First-principles data

At the ωB97M-V//r2SCAN+rVV10 level, the reaction Ru(tmm)(CO)3 → Ru(tmm)(CO)2* + CO (Ru(tmm)(CO)3 = tricarbonyl(trimethylenemethane)ruthenium) at a full inhibitor layer of 1,2-ethanedithiol (bound by ethanedithiol + NH2* → C2H5S2* + NH3; 3.4 per nm²), less one molecule per cell, on a-Si$_{3}$N$_{4}$ with an areal density of 4.3 per nm² for NH$_{2}$ and 4.3 per nm² for NH (1.16 nm² cell) (remark: not checked against measurements; its edge-sharing tetrahedra may be unusually reactive; one patch of a glass that a learned potential made; the reference layer relaxed to a lower form; the slab has a lower form) shows a reaction energy (from the separated reactants to the adsorbed products) of 0.22 eV and a reaction energy (from the separated reactants to the separated products) of 0.43 eV.

According to HSE06-D3(BJ)//r2SCAN+rVV10, the reaction Ru(acac)2(CO)2 → RuC12H14O6* (in which its C bonds to the surface's O; Ru(acac)2(CO)2 = bis(acetylacetonato)dicarbonylruthenium) on hydroxylated monoclinic ZrO$_{2}$(-111) facet bearing 4.5 bridging OH groups per square nanometer (1.33 nm² cell) (remark: not checked against measurements) has a reaction energy (from the separated reactants to the adsorbed products) of -1.97 eV.

At the rev-vdW-DF2//r2SCAN+rVV10 level, the reaction Hf(NMe2)4 → C8H23HfN4* + H* (by C-H scission, on the surface's metal atoms; Hf(NMe2)4 = tetrakis(dimethylamido)hafnium) at a full inhibitor layer of aniline (bound by aniline → C6H6N* + ½ H2; 3.9 per nm²), less one molecule per cell, on pristine cubic TaN(100), distorted (1.54 nm² cell) (remark: not checked against measurements; its electronic state is in doubt; the ideal slab's distortion is peculiar to this cell) shows a reaction energy (from the separated reactants to the adsorbed products) of -1.62 eV.

According to r2SCAN+rVV10, the reaction MoO2Cl2 → MoO2Cl* + Cl* at a full inhibitor layer of bis(dimethylamino)dimethylsilane (bound by SiMe2(NMe2)2 → SiC4H12N* + C2H6N*; 1.3 per nm²) on bare C54-TiSi2(001) (1.57 nm² cell) (remark: not checked against measurements; the slab has a lower form) has a reaction energy (from the separated reactants to the adsorbed products) of -5.65 eV.

According to HSE06-D3(BJ)//r2SCAN+rVV10, the reaction Ru(tmm)(CO)3 → RuC7H6O3* (in which the surface's O-H bond parts; Ru(tmm)(CO)3 = tricarbonyl(trimethylenemethane)ruthenium) on hydroxylated m-HfO$_{2}$(-111) (2.3 terminal OH/nm², 2.3 bridging OH/nm²) (1.31 nm² cell) (remark: not checked against measurements) has a reaction energy (from the separated reactants to the adsorbed products) of -0.99 eV.

According to r2SCAN+rVV10, the reaction Ru(tmm)(CO)3 → Ru(tmm)(CO)2* + CO (Ru(tmm)(CO)3 = tricarbonyl(trimethylenemethane)ruthenium) on amorphous MoO3 with 4.1 OH per nm² (a model of molybdenum's native oxide) (1.46 nm² cell) (remark: not checked against measurements; one patch of a glass that a learned potential made) has a reaction energy (from the separated reactants to the adsorbed products) of 0.23 eV and a reaction energy (from the separated reactants to the separated products) of 0.41 eV.

According to rev-vdW-DF2//r2SCAN+rVV10, the reaction MoCl5 → MoCl4* + Cl* at a full inhibitor layer of butanal (bound by butanal → C4H7O* + ½ H2; 6.1 per nm²), less one molecule per cell, on Co (0001), bare (1.47 nm² cell) (remark: not checked against measurements; its electronic state is in doubt; the inhibitors move aside, over an unknown barrier; the reference layer relaxed to a lower form) has a reaction energy (from the separated reactants to the adsorbed products) of -1.10 eV.

At the r2SCAN+rVV10 level, the reaction Hf(MeCp)2Me2 → C14H19Hf* + H* (by C-H scission, on the surface's metal atoms; Hf(MeCp)2Me2 = dimethylbis(methylcyclopentadienyl)hafnium) on pristine TiN(100) (1.78 nm² cell) (remark: not checked against measurements; other bonds change too) shows a reaction energy (from the separated reactants to the adsorbed products, with the surface annealed) of -1.00 eV.

According to r2SCAN+rVV10, the reaction O-H* + HfCp(NMe2)3 → O-Hf(C5H5)(NMe2)2* + HNMe2 (HfCp(NMe2)3 = (cyclopentadienyl)tris(dimethylamido)hafnium) at a full inhibitor layer of (dimethylamino)dimethyl(octyl)silane (bound by SiMe2(nOct)(NMe2) + H* → SiC10H23* + C2H7N; 2.8 per nm²), less one molecule per cell, on a-SiO$_{2}$ (4.1 OH/nm²) (1.45 nm² cell) (remark: not checked against measurements; one patch of a glass that a learned potential made; the reference layer relaxed to a lower form; the slab has a lower form) has a reaction energy (from the separated reactants to the adsorbed products) of -0.76 eV.

At the RPBE//r2SCAN+rVV10 level, the reaction C4H11OSi* → CH3* + C3H8OSi* at a full inhibitor layer of methoxytrimethylsilane (bound by SiMe3(OMe) → SiC4H11O* + ½ H2; 2.6 per nm²) on Mo (110), bare (1.54 nm² cell) (remark: r2SCAN+rVV10 missed its lab check on layers' densities and losses; other bonds change too; the products may lie far above their lowest places) shows a reaction energy (to the adsorbed products) of 0.59 eV.

At the rev-vdW-DF2//r2SCAN+rVV10 level, the reaction [C4H9S]* + AlCl3 → Cl* + [C4H9S]AlCl2* at a full inhibitor layer of butanethiol (bound by BuSH → C4H9S* + ½ H2; 6.1 per nm²), less one molecule per cell, on W (110), bare (1.48 nm² cell) (remark: not checked against measurements; other bonds change too; the reference layer relaxed to a lower form) shows a reaction energy (from the separated reactants to the adsorbed products) of -1.36 eV and a reaction energy (from the separated reactants to the separated products) of 1.33 eV.

According to rev-vdW-DF2//r2SCAN+rVV10, the reaction Ru(acac)3 → C15H20O6Ru* + H* (by C-H scission; Ru(acac)3 = tris(acetylacetonato)ruthenium) on disordered RuO$_{2}$ adlayer on Ru(0001) with surface OH coverage of 3.8 per nm² (model of native RuOx on Ru) (1.57 nm² cell) (remark: not checked against measurements; a product has no bond to the surface, and might desorb; its electronic state is in doubt; one patch of a glass that a learned potential made) has a reaction energy (from the separated reactants to the adsorbed products, with the surface annealed) of -0.78 eV.

According to optB88-vdW//r2SCAN+rVV10, the reaction MoCl5 → MoCl4(Cl)* + Cl* (in which the surface's Si-Cl bond parts, with what it took from the surface in brackets) on Si(100)-2×1:Cl, with a single Cl on every dimer atom (1.18 nm² cell) (remark: not checked against measurements) has a reaction energy (from the separated reactants to the adsorbed products) of -0.46 eV.

At the HSE06-D3(BJ)//r2SCAN+rVV10 level, the reaction Ru(C6H6)(chd·H)* + H2 → RuH(C6H6)* + chd·H2 on amorphous TiO$_{2}$ with adsorbed O-Ru(C$_{6}$H$_{6}$)(chd·H)* (OH density 4.1 per nm²) from the addition of Ru(C$_{6}$H$_{6}$)(chd) to O-H* with no gas-phase byproduct (1.46 nm² cell) (remark: not checked against measurements; one patch of a glass that a learned potential made) shows a reaction energy (from the separated reactants to the adsorbed products) of 0.23 eV, a reaction energy (from the separated reactants to the separated products) of 0.93 eV and a desorption energy of the gaseous product of 0.70 eV.

At the rev-vdW-DF2//r2SCAN+rVV10 level, the reaction [C4H9S]* + CoCp(CO)2 → [C4H9S]Co(C5H5)(CO)* + CO (CoCp(CO)2 = dicarbonyl(cyclopentadienyl)cobalt) at a full inhibitor layer of butanethiol (bound by BuSH → C4H9S* + ½ H2; 6.1 per nm²), less one molecule per cell, on bare Cu(111) (1.48 nm² cell) (remark: not checked against measurements) shows a reaction energy (from the separated reactants to the adsorbed products) of 1.71 eV and a reaction energy (from the separated reactants to the separated products) of 1.53 eV.

At the optB88-vdW//r2SCAN+rVV10 level, the reaction Ru(chd)(CO)2* + H2 → Ru(chd)(CO)(H2)* + CO on amorphous Ta$_{2}$O$_{5}$ with 4.7 OH/nm² after Ru(chd)(CO)$_{3}$ → Ru(chd)(CO)$_{2}$* + CO (1.27 nm² cell) (remark: not checked against measurements; one patch of a glass that a learned potential made; the precursor's own reaction is doubtful; the slab has a lower form) shows a reaction energy (from the separated reactants to the adsorbed products) of 1.10 eV, a reaction energy (from the separated reactants to the separated products) of 1.52 eV and a desorption energy of the gaseous product of 0.42 eV.

According to rev-vdW-DF2//r2SCAN+rVV10, the reaction O-[C3H9Si]* + MoO2Cl2 → O-MoOCl2(O[C3H9Si])* at a full inhibitor layer of (dimethylamino)trimethylsilane (bound by SiMe3(NMe2) + H* → SiC3H9* + C2H7N; 2.8 per nm²), less one molecule per cell, on wurtzite-phase ZnO(0001) hydroxylated to a coverage of 5.6 bridge-bonded OH per nm² (1.44 nm² cell) (remark: not checked against measurements; other bonds change too; the polar slab has an unscreened field) has a reaction energy (from the separated reactants to the adsorbed products) of -1.46 eV.

According to r2SCAN+rVV10, the reaction MoF6 → MoF5* + F* on pristine Si–Co–Si trilayer-terminated CoSi$_{2}$(111) (1.10 nm² cell) (remark: not checked against measurements; a structure isn't fully relaxed; other bonds change too) has a reaction energy (from the separated reactants to the adsorbed products) of -3.22 eV.

According to r2SCAN+rVV10, the reaction C3H7O* + H2 → iPrOH + H* at a full inhibitor layer of isopropanol (bound by iPrOH → C3H7O* + ½ H2; 3.8 per nm²) on Ru (0001), bare (1.57 nm² cell) (remark: this method missed its lab check on layers' densities and losses) has a reaction energy (from the separated reactants to the adsorbed products) of -0.37 eV, a reaction energy (from the separated reactants to the separated products) of 0.38 eV and a desorption energy of the gaseous product of 0.75 eV.

According to optB88-vdW//r2SCAN+rVV10, the reaction Ru(EtCp)2 → Ru(EtCp)* + EtCp* (Ru(EtCp)2 = bis(ethylcyclopentadienyl)ruthenium) on a-Al$_{2}$O$_{3}$ (F coverage: 7.2 nm⁻²) (1.11 nm² cell) (remark: not checked against measurements; one patch of a glass that a learned potential made; the slab has a lower form) has a reaction energy (from the separated reactants to the adsorbed products) of 1.55 eV.

According to ωB97M-V//r2SCAN+rVV10, the reaction Ru(C5H5)Et(CO)* + H2 → RuH(C5H5)(CO)* + C2H6 on AlN(0001), with NH2 on three in four of the top Al atoms and NH3 on the rest, carrying the product of RuCpEt(CO)2 → Ru(C5H5)Et(CO)* + CO (1.00 nm² cell) (remark: not checked against measurements; the polar slab has an unscreened field; the precursor's own reaction is doubtful) has a reaction energy (from the separated reactants to the separated products) of -1.01 eV.

According to ωB97M-V//r2SCAN+rVV10, the reaction O-H* + Ru(dmbd)(CO)3 → O-Ru(CO)3(dmbd·H)* (Ru(dmbd)(CO)3 = tricarbonyl(2,3-dimethylbutadiene)ruthenium) on OH-functionalized 4H-SiC(0001) with one group on each top-layer Si atom (0.98 nm² cell) (remark: not checked against measurements; on the hexagonally stacked one of this polytype's two terraces) has a reaction energy (from the separated reactants to the adsorbed products) of 0.66 eV.

According to rev-vdW-DF2//r2SCAN+rVV10, the reaction O-H* + HfCp(NMe2)3 → O-Hf(C5H5)(NMe2)2* + HNMe2 (HfCp(NMe2)3 = (cyclopentadienyl)tris(dimethylamido)hafnium) on hydroxylated hexagonal La2O3(0001), with 10.0 OH per nm² (1.20 nm² cell) (remark: not checked against measurements; the slab has a lower form; the surface has many forms, and lower ones may exist) has a reaction energy (from the separated reactants to the adsorbed products) of -1.52 eV, a reaction energy (from the separated reactants to the separated products) of -1.53 eV and a desorption energy of the gaseous product of -0.01 eV.

At the r2SCAN+rVV10 level, the reaction MoO2Cl2 → MoO2Cl* + Cl* at a full inhibitor layer of butylphosphonic acid (bound by BuPO3H2 → PC4H10O3* + ½ H2; 4.8 per nm²) on Pt (111), bare (1.67 nm² cell) (remark: not checked against measurements) shows a reaction energy (from the separated reactants to the adsorbed products) of -0.33 eV.